Simulation summary

Zr₂Sn (I4/mcm, #140); OFR2; formation energy: -0.5 eV per atom
AgCu₂AsSe₄ (P-42m, #111); DFT-LDA; formation energy: 0.0 eV per atom
FeCo₂Al₃ (I4/mmm, #139); revTPSS (remark: doubtful: it includes the strain energy of another functional's geometry); formation energy: -0.5 eV per atom
CuNi₅Zn₂ (I4/mmm, #139); GGA-PBEsol; formation energy: -0.1 eV per atom
K₂Sn₂O₅ (C2/m, #12); MACE-MPA-0 (machine-learned potential); formation energy: -1.7 eV per atom
LiS₈ (Cm, #8); r²SCAN; formation energy: -0.1 eV per atom
Ru5RhAl6 (Cmmm); r²SCAN; formation energy: -0.8 eV per atom
KLi₂IrH₆ (P-3m1, #164); HSE; formation energy: -0.5 eV per atom
Sc4InAl2N7 (R-3m); SevenNet-0+D3(BJ) (machine-learned potential); formation energy: -1.5 eV per atom
ScNbCoZn (P4mm, #99); MACE-MPA-0 (machine-learned potential); formation energy: -0.2 eV per atom
BaTl₄Sb₂ (C2/m, #12); GGA-PBEsol; formation energy: -0.2 eV per atom
Pt₇Ni (I4/mmm, #139); r²SCAN (remark: not the ground state); formation energy: 0.0 eV per atom
Zr6SnPb (Pm-3); GGA-PBEsol; formation energy: -0.3 eV per atom
Sr₄Sn₃Si (Pmm2, #25); r²SCAN; formation energy: -0.7 eV per atom
ZnCd₄S₄Se (P1, #1); GGA-PBEsol; formation energy: -0.7 eV per atom
Au₂CdZn (P4/mmm, #123), input structure: Cmmm, No. 65; r²SCAN; formation energy: -0.2 eV per atom
La2S2HF (P-6m2); r²SCAN; formation energy: -2.6 eV per atom
SrO₆Br₂ (C2/c, #15); SevenNet-0 (machine-learned potential); formation energy: -0.8 eV per atom
PtAgRu₆ (P2/m, #10); r²SCAN; formation energy: 0.2 eV per atom
CdTiO3 (Pnma); r²SCAN; formation energy: -2.6 eV per atom [measured: CdTiO3 (α): formation enthalpy -294.42 kcal/mol (298 K)]
divanadium nitride (P4₂/mnm, #136); GGA-PBEsol; formation energy: -1.0 eV per atom [measured: V2N (P-31m): formation enthalpy -264.5 kJ/mol (298 K)]
YO₃ (Cmcm, #63); GGA-PBEsol; formation energy: -2.2 eV per atom
BaRuSbO₆ (P312, #149); AM05 (remark: doubtful: it includes the strain energy of another functional's geometry); formation energy: -1.6 eV per atom
CrWFe₁₀ (Cm, #8); PET-OMat-S (machine-learned potential); formation energy: 0.1 eV per atom
copper(I) hexafluoroantimonate (P3m1, #156); MS0 (remark: doubtful: it includes the strain energy of another functional's geometry); formation energy: -2.0 eV per atom
Cd₆Ag₂Ga (P-3m1, #164); GGA-PBEsol; formation energy: 0.0 eV per atom
SnHfSSe3 (Pm); r2SCAN+rVV10; formation energy: -1.0 eV per atom
HfSi3C4 (Amm2); HSE (remark: doubtful: it includes the strain energy of another functional's geometry); formation energy: -0.1 eV per atom
Ag₂CuIn₄ (C2/m, #12); PET-OMat-S (machine-learned potential); formation energy: 0.0 eV per atom
MgHg₃Se₂Te₂ (P3m1, #156); PET-OMat-S (machine-learned potential); formation energy: -0.3 eV per atom
In8Sb2AsP3 (Pm); PET-MAD-S 1.6 (machine-learned potential); formation energy: -0.1 eV per atom
BaTiP₂ (R-3m, #166); WC (remark: doubtful: it includes the strain energy of another functional's geometry); formation energy: -1.0 eV per atom